First-principles data

## chalcopyrite-type CuPN2
derived from HSE06+D3, and from the study of doping limits (r2SCAN, against HSE06's band edges) results
energy difference between the n-type and p-type doping limits: 2.33 eV